DFT results

compound & symmetry & case & theory & remark & result \\
\hline
trigonal ordered Ga₀.₅Al₀.₅P & #156 & +3% uniaxial strain along [11-20], other dimensions held & r²SCAN & - & mean nearest-neighbor separation 2.378 angstrom; shortest Ga–neighbor distance in the first coordination shell 2.380 angstrom; maximum distance from Ga to its first-shell neighbors 2.400 angstrom \\
cubic VMnFeSn & #216 & on the lattice of TaMnFeSn & r²SCAN & doubtful & mean nearest-neighbor separation 2.638 angstrom; ⟨dNN⟩ (V site, 8-fold coordination) 2.638 angstrom \\
orthorhombic zinc silicon nitride & - & +5.4% shear strain between [001] and [100] & r²SCAN & - & mean nearest-neighbor separation 1.810 angstrom; shortest N–neighbor distance in the first coordination shell 1.730 angstrom; maximum distance from N to its first-shell neighbors 1.757 angstrom \\
monoclinic CsRb₃Tl₂Ag₂Te₄ & #6 & on the lattice of CsRb3Tl2In2Te4 & HSE & - & mean nearest-neighbor separation 3.151 angstrom; ⟨dNN⟩ (Ag site, 3-fold coordination) 2.787 angstrom \\
tetragonal Si₅CGe₄ & #119 & +2.4% shear strain between [110] and [001] & r²SCAN & - & mean nearest-neighbor separation 2.268 angstrom; shortest Si–neighbor distance in the first coordination shell 2.091 angstrom; maximum distance from Si to its first-shell neighbors 2.365 angstrom \\
tetragonal Ba₄PBiO & #107 & +0.75% shear strain between [100] and [001] & HSE & - & mean nearest-neighbor separation 2.894 angstrom; shortest Ba–neighbor distance in the first coordination shell 2.520 angstrom; maximum distance from Ba to its first-shell neighbors 3.209 angstrom \\
orthorhombic Hf₂Nb₂CN & #65 & on the lattice of Hf2Zr2CN & r²SCAN & - & mean nearest-neighbor separation 2.224 angstrom; ⟨dNN⟩ (Nb site, 3-fold coordination) 2.293 angstrom \\
Cs2HgGeSe4 & I-42m & -3.6% uniaxial strain along [110], other dimensions held & r²SCAN & - & mean nearest-neighbor separation 2.722 angstrom; shortest Hg–neighbor distance in the first coordination shell 2.730 angstrom; maximum distance from Hg to its first-shell neighbors 2.732 angstrom \\
tetragonal Sr₂PdH₄ & #139 & on the lattice of Ca2PdH4 & r²SCAN & - & mean nearest-neighbor separation 2.018 angstrom; ⟨dNN⟩ (Sr site, 4-fold coordination) 2.294 angstrom \\
Ti3Au & P4/mmm & on the lattice of Ti3Cu & r²SCAN & - & mean nearest-neighbor separation 2.769 angstrom; ⟨dNN⟩ (Au site, 12-fold coordination) 2.823 angstrom \\
monoclinic HgBeZn₂S₂Se₂ & #3 & +1.5% shear strain between [001] and [010] & HSE & - & mean nearest-neighbor separation 2.286 angstrom; shortest Hg–neighbor distance in the first coordination shell 2.533 angstrom; maximum distance from Hg to its first-shell neighbors 2.605 angstrom \\
orthorhombic Zr₂NbIr & #40 & on the lattice of Ta2NbIr & r²SCAN & - & mean nearest-neighbor separation 2.631 angstrom; ⟨dNN⟩ (Zr site, 14-fold coordination) 2.990 angstrom \\
tetragonal TaAu & #123 & on the lattice of TaPt & r²SCAN & - & mean nearest-neighbor separation 2.803 angstrom; ⟨dNN⟩ (Au site, 12-fold coordination) 2.836 angstrom \\
orthorhombic Al₃Ni₂ & #71 & +2% biaxial strain in the (100) plane, other dimensions held & r²SCAN & - & mean nearest-neighbor separation 2.453 angstrom; shortest Al–neighbor distance in the first coordination shell 2.446 angstrom; maximum distance from Al to its first-shell neighbors 3.186 angstrom \\
monoclinic Sr₃NF₃ & #11 & on the lattice of Ba3NF3 & HSE & - & mean nearest-neighbor separation 2.495 angstrom; first-shell ⟨d⟩ at the Sr site 2.734 angstrom \\
trigonal Ga₃AlPAs₃ & #156 & +2% biaxial strain in the (0001) plane, other dimensions held & HSE & - & mean nearest-neighbor separation 2.454 angstrom; shortest Al–neighbor distance in the first coordination shell 2.475 angstrom; maximum distance from Al to its first-shell neighbors 2.482 angstrom \\
InGa2AlSb4 & Amm2 & -3% biaxial strain in the (100) plane, other dimensions held & r²SCAN & - & mean nearest-neighbor separation 2.625 angstrom; shortest Al–neighbor distance in the first coordination shell 2.623 angstrom; maximum distance from Al to its first-shell neighbors 2.664 angstrom \\
orthorhombic ordered AlP₀.₄As₀.₆ & #44 & on the lattice of Ga5P2As3 & r²SCAN & - & mean nearest-neighbor separation 2.393 angstrom; ⟨dNN⟩ (Al site, 4-fold coordination) 2.416 angstrom \\
cubic TiTaNb₂ & #216 & on the lattice of TiTaW2 & r²SCAN & - & mean nearest-neighbor separation 2.773 angstrom; ⟨dNN⟩ (Nb site, 8-fold coordination) 2.773 angstrom \\
monoclinic CaZn₂P & #8 & on the lattice of CaAu2P & GGA-PBEsol & - & mean nearest-neighbor separation 2.557 angstrom; ⟨dNN⟩ (Zn site, 2-fold coordination) 2.413 angstrom \\
trigonal Ti₅W₄ & #164 & on the lattice of V5W4 & r²SCAN & - & mean nearest-neighbor separation 2.588 angstrom; ⟨dNN⟩ (Ti site, 8-fold coordination) 2.664 angstrom \\
trigonal In₃P₂As & #164 & +1% uniaxial strain along [0001], other dimensions held & r²SCAN & - & mean nearest-neighbor separation 2.765 angstrom; shortest P–neighbor distance in the first coordination shell 2.741 angstrom; maximum distance from P to its first-shell neighbors 2.774 angstrom \\
orthorhombic Sr₂TaNO₃ & #63 & -3.6% biaxial strain in the (010) plane, other dimensions held & r²SCAN & - & mean nearest-neighbor separation 2.082 angstrom; shortest Sr–neighbor distance in the first coordination shell 2.333 angstrom; maximum distance from Sr to its first-shell neighbors 2.767 angstrom \\
rhombohedral P₂SSe₂ & #166 & on the lattice of As2SSe2 & HSE06+D3 & - & mean nearest-neighbor separation 2.545 angstrom; ⟨dNN⟩ (P site, 6-fold coordination) 2.566 angstrom \\
tetragonal Ga₄NP₂As & #121 & +5.4% shear strain between [110] and [001] & HSE & - & mean nearest-neighbor separation 2.132 angstrom; shortest N–neighbor distance in the first coordination shell 1.980 angstrom; maximum distance from N to its first-shell neighbors 2.019 angstrom \\
rhombohedral Sc₄SSe₃Te₂ & #160 & on the lattice of In4SSe3Te2 & r2SCAN+D3(BJ) & - & mean nearest-neighbor separation 2.712 angstrom; first-shell ⟨d⟩ at the Sc site 2.730 angstrom \\
AgCuAl2 & Pmm2 & on the lattice of AgCuZn2 & r²SCAN & - & mean nearest-neighbor separation 2.630 angstrom; ⟨dNN⟩ (Al site, 12-fold coordination) 2.717 angstrom \\
rhombohedral Pb₄CdSTe₄ & #166 & +3% uniaxial strain along [1-100], other dimensions held & HSE & - & mean nearest-neighbor separation 3.103 angstrom; shortest S–neighbor distance in the first coordination shell 3.021 angstrom; maximum distance from S to its first-shell neighbors 3.148 angstrom \\
tetragonal SrHgIn₂Ge & #107 & -2.4% biaxial strain in the (110) plane, other dimensions held & GGA-PBEsol & - & mean nearest-neighbor separation 2.831 angstrom; shortest In–neighbor distance in the first coordination shell 2.791 angstrom; maximum distance from In to its first-shell neighbors 2.836 angstrom \\
GaP & Pa-3 & on the lattice of GaAs & r²SCAN & - & mean nearest-neighbor separation 2.348 angstrom; ⟨dNN⟩ (P site, 4-fold coordination) 2.479 angstrom \\
cubic V₂MoFe & #225 & on the lattice of V2CrFe & r²SCAN & - & mean nearest-neighbor separation 2.481 angstrom; ⟨dNN⟩ (Mo site, 8-fold coordination) 2.481 angstrom \\
stannite copper cadmium tin selenide & #121 & +4.5% uniaxial strain along [001], other dimensions held & r²SCAN & - & mean nearest-neighbor separation 2.510 angstrom; shortest Cd–neighbor distance in the first coordination shell 2.695 angstrom; maximum distance from Cd to its first-shell neighbors 2.695 angstrom \\